Simulation summary

tetragonal GaZnMg4 (I422) by DFT (PBEsol) => bulk modulus 48 GPa
tetragonal ordered Sn0.125Si0.875 (P-4m2), +2.4% biaxial strain in the (001) plane, other dimensions held by rSCAN => strain energy 15.12 meV/atom, average in-plane stress (σ_xx + σ_yy)/2 (tensile > 0) 4.450 GPa
trigonal Cd2MgS3 (P-3m1), +4.5% biaxial strain in the (0001) plane by DFT (r2SCAN) => out-of-plane strain normal to (0001) -3.331 %
NbSiSb (P4/nmm) by PBEsol+SOC => electronic density of states near the Fermi level (within about 0.2 eV) 0.187 states/eV per atom
hexagonal Nb5C2N3 (P-6m2) by OFR2 => electronic density of states near the Fermi level (within about 0.2 eV) 0.447 states/eV per atom
rhombohedral ordered MgS0.5Te0.5 (R3m) by DFT (PBEsol) (remark: without LO-TO splitting) => highest-frequency Γ mode without LO–TO splitting 367 cm^-1
hexagonal lanthanum lutetium oxide (P-6m2) by DFT (PBEsol) => hole eff. mass (directional harmonic avg.) 1.742 m₀, Hill-averaged shear modulus G_H 39.26 GPa, E_Hill 105.3 GPa, elastic modulus C11 144.7 GPa, elastic modulus C12 94.72 GPa
orthorhombic Zn4HgS4Se (Imm2) by PET-OMat-S (machine-learned potential) => lowest ω_opt(Γ) (< 0 if imaginary) 29.93 cm^-1, κ_l,avg (300 K) 3.299 W/(m·K), Tr(κ_L)/3 at room temperature with zero isotopic mass variance 3.389 W/(m·K)
tetragonal Cu2AgMg (I-4m2) by LDA+SOC => electronic density of states near the Fermi level (within about 0.2 eV) 0.299 states/eV per atom, mean Fermi speed 11.40 10⁵ m/s
hexagonal InTi2C (P63/mmc), -1.5% uniaxial strain along [0001] by DFT (PBEsol) => electronic density of states near the Fermi level (within about 0.2 eV) 0.305 states/eV per atom, strain energy 2.629 meV/atom, stress along the uniaxial loading direction (positive for tension) -3.801 GPa
tetragonal GaRh2BaAs (I4mm), +0.5% biaxial strain in the (100) plane by PBEsol+DMFT => calculated energy gap 0.00 eV
tetragonal ordered AuBr0.5I0.5 (P-421m), -1% uniaxial strain along [110] by r2SCAN+D3(BJ) => mean transverse strain ε_trans 0.351 %
orthorhombic YSeI (Pmmn), -2% biaxial strain in the (001) plane by DFT (LDA) => volume per atom 32.5 Å^3/atom
orthorhombic NbWC2 (Pmm2) by WC => electronic density of states near the Fermi level (within about 0.2 eV) 0.630 states/eV per atom, mean Fermi speed 3.596 10⁵ m/s
hexagonal CuAuV4C2 (P-6m2) by hybrid DFT (HSE06) => calculated energy gap 0.00 eV
HfMoGe (Pnma), +1.5% uniaxial strain along [010] by vdW-DF3-opt2 => electronic density of states near the Fermi level (within about 0.4 eV) 0.462 states/eV per atom, strain energy 1.421 meV/atom, stress along the uniaxial loading direction (positive for tension) 2.019 GPa
monoclinic Ga4Ba2Se3STe4 (Pm) by hybrid DFT (HSE06) => calculated energy gap 1.94 eV
cubic InCa3O (Pm-3m), at 2 GPa by DFT (r2SCAN) => electronic density of states near the Fermi level (within about 0.2 eV) 0.654 states/eV per atom, Drude plasma energy ħω_p averaged over directions 3.816 eV, orientation-averaged ρλ product 15.38 10⁻¹⁶ Ω m²
tetragonal ZnSr2Ba (I4/mmm) by BEEF-vdW => calculated energy gap 0.00 eV
hexagonal ZnAu3 (P-6m2) by DFT (PBEsol) => orientation-averaged ρλ product 9.484 10⁻¹⁶ Ω m², basal-plane ρλ 8.794 10⁻¹⁶ Ω m², c-axis resistivity–mean free path product 11.25 10⁻¹⁶ Ω m², ν_H 0.416, longitudinal sound speed in the polycrystalline material 3.398 km s⁻¹, polycrystalline transverse sound velocity 1.287 km s⁻¹
monoclinic Hf2Mg2GeO8 (C2) by hybrid DFT (HSE06) => calculated direct gap E_g,dir 5.479 eV
τ-MnAl (P4/mmm) by DFT (PBEsol) => total magnetic moment per atom 1.13 μ_B/atom
cubic InAuAg2 (F-43m) by DFT (PBEsol) (remark: doubtful) => mean Fermi speed 13.21 10⁵ m/s
Hg3ZnS3Se (P3m1) by Stillinger-Weber (force field) => volume per atom 24.3 Å^3/atom
AgHg2AlSe4 (I-42m) by GW (G0W0 from HSE06) => calculated direct gap E_g,dir 1.151 eV
1T-MnSe2 (P-3m1), +0.75% biaxial strain in the (0001) plane by rVV10 (remark: without LO-TO splitting) => highest-frequency Γ mode without LO–TO splitting 267 cm^-1
scheelite lutetium niobate (I41/a) by SevenNet-l3i5 (machine-learned potential) (remark: without LO-TO splitting) => highest-frequency Γ mode without LO–TO splitting 759 cm^-1
rhombohedral BiLi2NaBr6 (R-3), +1.5% biaxial strain in the (0001) plane by DFT (r2SCAN) => ε(0) 12.6
monoclinic Al3Ru (C2/c) by hybrid DFT (HSE06) => electronic density of states near the Fermi level (within about 0.2 eV) 0.493 states/eV per atom
tetragonal AuCs5I4 (I4/mmm) by PET-OMat-S (machine-learned potential) => lowest ω_opt(Γ) (< 0 if imaginary) 11.37 cm^-1
orthorhombic ZnMgGeO4 (Imma) by hybrid DFT (HSE06) (remark: doubtful) => hole eff. mass (directional harmonic avg.) 1.349 m₀
tetragonal Ga2ZnAuBa (I-4m2) by DFT (PBEsol) => volume per atom 21.8 Å^3/atom